Simulation summary

zirconium(II) iodide [No. 2]
functional: r²SCAN+rVV10
electron effective mass along an axis tilted 5 degrees from [111]: 2.0 mₑ
electron effective mass along an axis tilted 12 degrees from [10−1]: 8.1 mₑ
electron effective mass along an axis tilted 19 degrees from [01−1]: 9.8 mₑ

Sn2CrBaCl8 [No. 2]
functional: r²SCAN+U+rVV10
closest Cr–Cl contact distance: 2.41 angstrom
closest Sn–Cl contact distance: 2.56 angstrom
closest Ba–Cl contact distance: 2.99 angstrom

Sr4Te2SeS [P2/m]
functional: r²SCAN+rVV10
average net Bader charge per Sr atom: 1.50 e
average net Bader charge per Te atom: -1.46 e
average net Bader charge per Se atom: -1.51 e
average net Bader charge per S atom: -1.55 e

Cr2P4O13 [P21/c]
functional: r²SCAN+U
closest P–O contact distance: 1.48 angstrom
closest Cr–O contact distance: 1.91 angstrom

YCo3Zn2 [P6/mmm]
functional: r2SCAN meta-GGA
B_0: 127 GPa

PtGdSb [No. 216]
functional: r2SCAN meta-GGA
average spin moment per Gd atom including induced moments: 7 μB

Pa2CsO6 [No. 227]
functional: r2SCAN meta-GGA
mean Bader atomic volume of cesium: 42.9 Å³
mean Bader atomic volume of protactinium: 15.7 Å³
mean Bader atomic volume of oxygen: 18.1 Å³

InNb3 [No. 63]
functional: r2SCAN meta-GGA
NN Nb–Nb separation: 2.81 angstrom
closest Nb–In contact distance: 2.86 angstrom

La5AlSi2 [I4/mcm]
functional: r2SCAN meta-GGA
NN Si–Si separation: 2.53 angstrom
closest La–Si contact distance: 3.17 angstrom
closest La–Al contact distance: 3.34 angstrom

PuScCdO6 [No. 163]
functional: r2SCAN meta-GGA
J_s: 0.097 T

ZnRhLa [No. 62]
functional: r2SCAN meta-GGA
formation energy: -0.70 eV/atom

Sn5In2 [No. 166]
functional: r2SCAN meta-GGA
reflectance dip wavelength: 620 nm
reflectivity at the bottom of the spectral dip: 84 %